{"formula": "NiSr2SbO6", "sg": "Fm-3m, No. 225", "xc": "DFT-r2SCAN", "DOS within ~0.4 eV of EF [states/eV per atom]": 0.158, "modulus of rigidity (Hill average) [GPa]": 101.5, "Hill-averaged Young's modulus [GPa]": 253.5, "elastic stiffness coefficient c11 [GPa]": 302.6, "elastic stiffness coefficient c12 [GPa]": 100.4, "elastic stiffness coefficient c44 [GPa]": 101.9}
{"formula": "Ni5Pt7", "sg": "P2/m, No. 10", "case": "neutral Pt-site vacancy (V_Pt) (next to 2 Ni and 10 Pt), calculated in a cell of 24 atoms", "xc": "HSE03", "DOS within ~0.4 eV of EF [states/eV per atom]": 0.466, "near-EF spin polarization [%]": -24.36, "net spin magnetisation per cell [μB]": 14.66, "max. atomic spin moment ms [μB]": 1.377}
{"formula": "RhCu2", "sg": "P-3m1", "xc": "DFT-r2SCAN", "lattice parameter a [angstrom]": 2.615, "c [angstrom]": 6.286}
{"formula": "LiCeCu2P2", "sg": "P-3m1", "case": "(11-20) surface, 7.9 Å film", "xc": "optPBE-vdW", "net magnetic moment μ [μ_B/atom]": 0.16}
{"formula": "GeSb2Te4", "sg": "Pbam, No. 55", "case": "neutral Sb-on-Ge antisite (Sb_Ge), calculated in a cell of 28 atoms", "xc": "r²SCAN+rVV10", "mean outward displacement of first-shell atoms from the defect site [angstrom]": 0.091, "maximum atomic displacement in the host lattice [angstrom]": 0.150}
{"formula": "Zr3Ti2N5", "sg": "Immm", "case": "(010) surface, 8.9 Å film", "xc": "SOGGA", "remark": "doubtful: it includes the strain energy of another functional's geometry", "surface energy per unit area [J/m²]": 1.61}
{"formula": "ordered In0.25Al0.75As0.25P0.75", "sg": "Pmm2, No. 25", "xc": "DFT-r2SCAN", "modulus of rigidity (Hill average) [GPa]": 45.48, "Hill-averaged Young's modulus [GPa]": 115.0, "energy of mixing ΔE_mix (reference states: InAl3As4 and InAl3P4, both in space group Pmm2) [meV atom⁻¹]": 4.260, "Hill-averaged Poisson ratio": 0.265, "empirical-model Hv [GPa]": 6.867, "polycrystalline longitudinal sound velocity [km s⁻¹]": 6.472}
{"formula": "Zn4Cu4Au", "sg": "I4/mmm, No. 139", "xc": "r²SCAN+SOC", "DOS within ~0.4 eV of EF [states/eV per atom]": 0.263}
{"formula": "In2Se (11-20) surface", "sg": "P-3m1, No. 164", "case": "thickness t = 8.1 Å", "xc": "rMS-RPBEl", "DOS within ~0.2 eV of EF [states/eV per atom]": 0.062}
{"formula": "Ru4Cu4V", "sg": "I4/mmm, No. 139", "xc": "DFT-r2SCAN", "remark": "doubtful: the cell and its end members may not have kept one structure", "energy of mixing ΔE_mix (reference states: VRu8 and VCu8, both in space group I4/mmm) [meV atom⁻¹]": 74.81}
{"formula": "Ba2SbTe5", "sg": "I4mm, No. 107", "case": "substitutional As on the Sb site (As_Sb), 1 out of 4", "xc": "optB88-vdW", "remark": "doubtful: it includes the strain energy of another functional's geometry", "substitution energy E_sub [eV]": 0.25}
{"formula": "Al5P2Sb3", "sg": "I-4m2", "case": "neutral Al vacancy (site 2 of 3), 50-atom cell", "xc": "TPSSh", "calculated widest DOS gap near the Fermi level EF [eV]": 0.414, "calculated HOMO-LUMO energy gap ΔEHL [eV]": 0.000, "net spin magnetisation per cell [μB]": 1, "max. atomic spin moment ms [μB]": 0.112}
{"formula": "Mo5W2Ta", "sg": "P4_2/mmc, No. 131", "xc": "DFT-r2SCAN", "average volume per atom [Å3/atom]": 15.9}
{"formula": "RhBiO3 (001) surface", "sg": "Pnma, No. 62", "case": "thickness t = 8.0 Å", "xc": "MACE-MPA-0 (machine-learned potential)", "surface energy per unit area [J/m²]": 0.79}
{"formula": "WVN2", "sg": "P3m1, No. 156", "case": "substitutional Mn on the vanadium site (Mn_V) (site 3 of 3), 1 out of 12", "xc": "DFT-PBEsol", "DOS within ~0.4 eV of EF [states/eV per atom]": 0.432, "near-EF spin polarization [%]": 3.17, "net spin magnetisation per cell [μB]": 2.196, "max. atomic spin moment ms [μB]": 2.323}
{"formula": "Zr6CN2", "sg": "P-31m, No. 162", "xc": "MACE-MPA-0 (machine-learned potential)", "ΔHf [eV/atom]": -1.06}